DFT results

Tl2GeF6 (P-3m1) was studied in r2SCAN+rVV10, where its maximum zone-center phonon frequency without the nonanalytic correction equals 601 1/cm, its position of the strongest Raman peak between 120 and 400 cm⁻¹ equals 302 1/cm, its scattering efficiency S of the strongest band at Raman shifts from 120 to 400 cm⁻¹ equals 16.8 10⁻⁹ per cm and steradian, its total Raman dS/dΩ (non-LO modes, 120–400 cm⁻¹) equals 17.6 10⁻⁹ per cm and steradian and its area of the most intense Raman band in the 120–400 cm⁻¹ range as a percentage of the full-spectrum area equals 15 %.
Within r²SCAN, TiCoP (Pnma) is found to have a maximum zone-center phonon frequency without the nonanalytic correction of 436 1/cm, a lowest optic-mode frequency ω_opt,min of 155 1/cm and a r.m.s. frequency √⟨ω²⟩ of the vibrational modes of 299 1/cm.
Within r²SCAN, PbFCl-type BaHCl is found to have a maximum zone-center phonon frequency without the nonanalytic correction of 894 1/cm, a frequency ω of the phonon with the highest infrared intensity of 722 1/cm, a strength of the most intense infrared absorption line normalised to the summed strength of all lines of 66 %, an integrated intensity of the strongest infrared band of 2161 km/mol per formula unit and a volume-normalised total infrared band strength of 47.02 km/mol per Å³.
Within r²SCAN, TiVH3 (P4/nmm) is found to have a maximum zone-center phonon frequency without the nonanalytic correction of 1398 1/cm, a lowest optic-mode frequency ω_opt,min of 170 1/cm and an in-phase vibration frequency of H and its periodic replicas of 1272 1/cm.
RbSbBr₆ (C2/c) was studied in r2SCAN+rVV10, where its maximum zone-center phonon frequency without the nonanalytic correction equals 240 1/cm, its position of the strongest Raman peak between 120 and 400 cm⁻¹ equals 185 1/cm, its scattering efficiency S of the strongest band at Raman shifts from 120 to 400 cm⁻¹ equals 10628.9 10⁻⁹ per cm and steradian, its total Raman dS/dΩ (non-LO modes, 120–400 cm⁻¹) equals 12311.0 10⁻⁹ per cm and steradian and its area of the most intense Raman band in the 120–400 cm⁻¹ range as a percentage of the full-spectrum area equals 67 %.
Within r²SCAN, Ta₃AlC₂ MAX phase is found to have a maximum zone-center phonon frequency without the nonanalytic correction of 699 1/cm, a lowest optic-mode frequency ω_opt,min of 50 1/cm and a r.m.s. frequency √⟨ω²⟩ of the vibrational modes of 391 1/cm.
Within r²SCAN, PbCl2-type BaBrCl (Pnma) is found to have a maximum zone-center phonon frequency without the nonanalytic correction of 188 1/cm, a position of the strongest Raman peak between 120 and 400 cm⁻¹ of 159 1/cm, a scattering efficiency S of the strongest band at Raman shifts from 120 to 400 cm⁻¹ of 19.9 10⁻⁹ per cm and steradian, a total Raman dS/dΩ (non-LO modes, 120–400 cm⁻¹) of 61.1 10⁻⁹ per cm and steradian and an area of the most intense Raman band in the 120–400 cm⁻¹ range as a percentage of the full-spectrum area of 15 %.
tetragonal LaOF was studied in r²SCAN, where its maximum zone-center phonon frequency without the nonanalytic correction equals 490 1/cm, its scattering efficiency S of the strongest band at Raman shifts from 120 to 400 cm⁻¹ equals 98.1 10⁻⁹ per cm and steradian, its total Raman dS/dΩ (non-LO modes, 120–400 cm⁻¹) equals 253.3 10⁻⁹ per cm and steradian and its area of the most intense Raman band in the 120–400 cm⁻¹ range as a percentage of the full-spectrum area equals 27 %.
Within r²SCAN, Ba₉Nb₂O₈(PO₄)₄ (P3̄m1) (window: 120 400) is found to have a maximum zone-center phonon frequency without the nonanalytic correction of 1101 1/cm.
Within r2SCAN+rVV10, Cs₂PtCl₃F₃ (R3m) is found to have a maximum zone-center phonon frequency without the nonanalytic correction of 533 1/cm, a frequency ω of the phonon with the highest infrared intensity of 525 1/cm, a strength of the most intense infrared absorption line normalised to the summed strength of all lines of 42 %, an integrated intensity of the strongest infrared band of 337 km/mol per formula unit and a volume-normalised total infrared band strength of 3.48 km/mol per Å³.
Within r²SCAN, KInCl₂F₂ (Cmcm) is found to have a maximum zone-center phonon frequency without the nonanalytic correction of 478 1/cm, a position of the strongest Raman peak between 120 and 400 cm⁻¹ of 288 1/cm, a scattering efficiency S of the strongest band at Raman shifts from 120 to 400 cm⁻¹ of 133.8 10⁻⁹ per cm and steradian, a total Raman dS/dΩ (non-LO modes, 120–400 cm⁻¹) of 172.7 10⁻⁹ per cm and steradian and an area of the most intense Raman band in the 120–400 cm⁻¹ range as a percentage of the full-spectrum area of 59 %.
Within r²SCAN, PbFCl-type BaBrF is found to have a maximum zone-center phonon frequency without the nonanalytic correction of 264 1/cm, a position of the strongest Raman peak between 120 and 400 cm⁻¹ of 231 1/cm, a scattering efficiency S of the strongest band at Raman shifts from 120 to 400 cm⁻¹ of 31.6 10⁻⁹ per cm and steradian, a total Raman dS/dΩ (non-LO modes, 120–400 cm⁻¹) of 58.8 10⁻⁹ per cm and steradian and an area of the most intense Raman band in the 120–400 cm⁻¹ range as a percentage of the full-spectrum area of 43 %.
Within r2SCAN+rVV10, SnBrCl (Pnma) is found to have a maximum zone-center phonon frequency without the nonanalytic correction of 222 1/cm, a position of the strongest Raman peak between 120 and 400 cm⁻¹ of 204 1/cm, a scattering efficiency S of the strongest band at Raman shifts from 120 to 400 cm⁻¹ of 705.1 10⁻⁹ per cm and steradian, a total Raman dS/dΩ (non-LO modes, 120–400 cm⁻¹) of 2024.7 10⁻⁹ per cm and steradian and an area of the most intense Raman band in the 120–400 cm⁻¹ range as a percentage of the full-spectrum area of 16 %.
InAsO4 (I-4) was studied in r2SCAN+rVV10, where its maximum zone-center phonon frequency without the nonanalytic correction equals 860 1/cm, its position of the strongest Raman peak between 120 and 400 cm⁻¹ equals 397 1/cm, its scattering efficiency S of the strongest band at Raman shifts from 120 to 400 cm⁻¹ equals 310.2 10⁻⁹ per cm and steradian, its total Raman dS/dΩ (non-LO modes, 120–400 cm⁻¹) equals 376.8 10⁻⁹ per cm and steradian and its area of the most intense Raman band in the 120–400 cm⁻¹ range as a percentage of the full-spectrum area equals 68 %.
SrPd₉Sb₂P₃ (P4mm) was studied in r²SCAN, where its maximum zone-center phonon frequency without the nonanalytic correction equals 330 1/cm, its lowest optic-mode frequency ω_opt,min equals 43 1/cm and its in-phase vibration frequency of Sr and its periodic replicas equals 147 1/cm.
Within r²SCAN, LiIO3 (P63) is found to have a maximum zone-center phonon frequency without the nonanalytic correction of 816 1/cm, a position of the strongest Raman peak between 120 and 400 cm⁻¹ of 327 1/cm, a scattering efficiency S of the strongest band at Raman shifts from 120 to 400 cm⁻¹ of 240.5 10⁻⁹ per cm and steradian, a total Raman dS/dΩ (non-LO modes, 120–400 cm⁻¹) of 848.5 10⁻⁹ per cm and steradian and an area of the most intense Raman band in the 120–400 cm⁻¹ range as a percentage of the full-spectrum area of 13 %. Experiment gives LiIO3 (P63) a highest zone-centre phonon of 848 cm⁻¹ (single crystal, E1 polar mode, Raman).
Within r²SCAN, RbBrO₃ (R3m) is found to have a maximum zone-center phonon frequency without the nonanalytic correction of 800 1/cm, a position of the strongest Raman peak between 120 and 400 cm⁻¹ of 157 1/cm, a scattering efficiency S of the strongest band at Raman shifts from 120 to 400 cm⁻¹ of 79.5 10⁻⁹ per cm and steradian, a total Raman dS/dΩ (non-LO modes, 120–400 cm⁻¹) of 129.9 10⁻⁹ per cm and steradian and an area of the most intense Raman band in the 120–400 cm⁻¹ range as a percentage of the full-spectrum area of 11 %.
PrMg₂P₂ (P3̄m1) was studied in r²SCAN, where its maximum zone-center phonon frequency without the nonanalytic correction equals 336 1/cm, its lowest optic-mode frequency ω_opt,min equals 153 1/cm and its r.m.s. frequency √⟨ω²⟩ of the vibrational modes equals 235 1/cm.
Within r²SCAN, CaIrZnH6 (F-43m) is found to have a maximum zone-center phonon frequency without the nonanalytic correction of 1913 1/cm and a lowest optic-mode frequency ω_opt,min of -24 1/cm.
RbAuH₄ (I4/mcm) (window: 1500 3000) was studied in PBEsol, where its maximum zone-center phonon frequency without the nonanalytic correction equals 2138 1/cm.
LiHg₂AlCl₆ (P1) was studied in r2SCAN+rVV10, where its maximum zone-center phonon frequency without the nonanalytic correction equals 516 1/cm, its position of the strongest Raman peak between 120 and 400 cm⁻¹ equals 156 1/cm, its scattering efficiency S of the strongest band at Raman shifts from 120 to 400 cm⁻¹ equals 336.7 10⁻⁹ per cm and steradian, its total Raman dS/dΩ (non-LO modes, 120–400 cm⁻¹) equals 1159.1 10⁻⁹ per cm and steradian and its area of the most intense Raman band in the 120–400 cm⁻¹ range as a percentage of the full-spectrum area equals 21 %.
Within r²SCAN, double perovskite Ba₂InNbO₆ is found to have a maximum zone-center phonon frequency without the nonanalytic correction of 798 1/cm, a position of the strongest Raman peak between 120 and 400 cm⁻¹ of 383 1/cm, a scattering efficiency S of the strongest band at Raman shifts from 120 to 400 cm⁻¹ of 51.1 10⁻⁹ per cm and steradian, a total Raman dS/dΩ (non-LO modes, 120–400 cm⁻¹) of 51.1 10⁻⁹ per cm and steradian and an area of the most intense Raman band in the 120–400 cm⁻¹ range as a percentage of the full-spectrum area of 29 %.
Within r²SCAN, K₃PtH₆ (I4/mmm) is found to have a maximum zone-center phonon frequency without the nonanalytic correction of 2158 1/cm, a lowest optic-mode frequency ω_opt,min of 45 1/cm and an in-phase vibration frequency of H and its periodic replicas of 1190 1/cm.
Within r²SCAN, K₂BaMo₂O₈ (R3̄m) is found to have a maximum zone-center phonon frequency without the nonanalytic correction of 919 1/cm.